Simulation summary

Crystal; Symmetry; Case; Method; Remark; Result
Sr2AgSn5; I4mm; neutral H interstitial, 32-atom cell; HISS; -; electronic density of states near the Fermi level (within about 0.4 eV) 0.321 states/eV per atom
Zn2SnSiP4; I-4; Ge substituting for Si, 1 in 5; HSE; -; "theoretical width of the largest electronic gap close to E_F 1.959 eV; theoretical HOMO-LUMO gap 1.959 eV"
D019 InNi3; -; (0001) facet, 4.2 Å thin film; HSE12s; doubtful; electron work function 4.22 eV
ordered Rb0.8K0.2H; No. 166; -; r²SCAN; -; "theoretical width of the largest electronic gap close to E_F 3.389 eV; theoretical HOMO-LUMO gap 3.389 eV"
Ca-Mg-La compound Ca2Mg3La; No. 123; -; OFR2; -; electronic density of states near the Fermi level (within about 0.4 eV) 0.954 states/eV per atom
Ba3In4Ge2 (barium indium germanide); No. 12; (010) facet, 4.8 Å thin film; GGA-PBEsol; -; "⟨d_NN⟩ 2.865 angstrom; vertical distance between the film's topmost and bottommost nuclei 3.422 angstrom; smallest interatomic separation 2.689 angstrom"
TaS2 (tantalum sulfide); No. 166; Ga(Ta), on 1 of 8 sublattice sites; PET-MAD-S 1.6 (machine-learned potential); doubtful: it includes the strain energy of another functional's geometry; ΔE_sub 2.07 eV
ZrF4 (zirconium fluoride); -; neutral V(F) in a sheet, in the zirconium-rich limit, using a cell of 40 atoms; HSE; doubtful: it includes the strain energy of another functional's geometry; energy of formation 1.52 eV
Ag-Cu-Al compound AgCu2Al; No. 99; neutral V(Ag), supercell size: 32 atoms; r²SCAN; -; "mean outward relaxation of the nearest neighbours around the defect -0.044 angstrom; max. displacement of host atoms 0.095 angstrom"
CaAl2Se4 (calcium aluminum selenide); No. 66; neutral Al(Se) (site 2 of 2), supercell size: 28 atoms; r2SCAN+D3(BJ); -; "cell spin magnetic moment 1 μB; largest local spin magnetic moment μ_spin 0.218 μB"
LaTi14Se12 (lanthanum titanium selenide); No. 8; -; r²SCAN; -; electronic density of states near the Fermi level (within about 0.4 eV) 0.757 states/eV per atom
NiCN2; Cmcm; neutral C-on-N antisite, 32-atom cell; B3LYP; doubtful; "theoretical width of the largest electronic gap close to E_F 1.258 eV; theoretical HOMO-LUMO gap 0.000 eV; cell spin magnetic moment 1 μB"
BiCaO2Cl; No. 11; (110) facet, 10.2 Å thin film; LAK; doubtful: it includes the strain energy of another functional's geometry; surface formation energy 0.55 J/m^2
CaV2O6; C2/m; Ta substituting for Ca, 25% Ta; HSE; doubtful: the run may have ended in a false, metastable or unconverged electronic or spin state; "theoretical width of the largest electronic gap close to E_F 2.103 eV; theoretical HOMO-LUMO gap 0.000 eV; largest local spin magnetic moment μ_spin 0.793 μB"
Cs2UI6 (cesium uranium iodide); No. 164; (10-10) facet, 7.1 Å thin film; r²SCAN; -; electron affinity (EA) 4.10 eV
Ir-In compound Ir3In7; No. 229; neutral Ir(In) (7-fold site), in the iridium-rich limit, using a cell of 40 atoms; AM05; doubtful: it includes the strain energy of another functional's geometry; energy of formation 1.18 eV
Ir-Al compound Ir7Al; No. 225; Zn(Al), on 1 of 4 sublattice sites; HSE; doubtful; electronic density of states near the Fermi level (within about 0.4 eV) 0.510 states/eV per atom
CsSbF4; No. 5; (100) facet, 7.5 Å thin film; HSE; -; "⟨d_NN⟩ 2.143 angstrom; vertical distance between the film's topmost and bottommost nuclei 6.198 angstrom; smallest interatomic separation 1.929 angstrom"
In3YLa2Se4S2; No. 2; -; SOGGA; doubtful: it includes the strain energy of another functional's geometry; enthalpy of mixing ΔH_mix from the C2/m end members La2YIn3S6 and La2YIn3Se6 -1.643 meV per atom
PbGeTeO6; No. 149; (11-20) facet, 10.2 Å thin film; DFT-LDA; -; ionization energy 7.47 eV
orthorhombic SiSe2; Ibam; Cu substituting for Si, 1 in 12; PBEsol+DMFT; -; "maximum long-time d-shell magnetic moment in the paramagnetic phase 0.018 μB; maximum equal-time d-shell moment 0.360 μB"
Pt2SnSb3; Pm; neutral Sb vacancy (site 3 of 3), 24-atom cell, from the pure elements; r²SCAN; -; energy of formation 2.89 eV
InSiO3; No. 162; -; r²SCAN; -; theoretical E_gap 2.46 eV
Ga4AlAs4Sb; R3m; neutral As vacancy (site 2 of 4), 30-atom cell, from the pure elements; GGA-PBEsol; -; energy of formation 3.76 eV